Computed values

Q: What does DFT-HSE06 give for a (010)-oriented monoclinic Bi₃InS₆ surface (P2₁/m, monoclinic) (film 8.0 angstroms in thickness)?
A: The theoretical band gap is 2.1 eV.

Q: What does evGW0@r2SCAN give for monoclinic Y₆S₃Te₅Se (Cm, monoclinic)?
A: The theoretical band gap is 2.3 eV.

Task: estimate the DFT-HSE06 result for monoclinic W₂Mo₂NbCrC₆ (Cm, monoclinic).
Answer: theoretical band gap 0.0 eV

Task: estimate the DFT (LDA) result for the (100) surface of CaZn2Si2 (I4/mmm) (8.3 Å film).
Answer: theoretical band gap 0.0 eV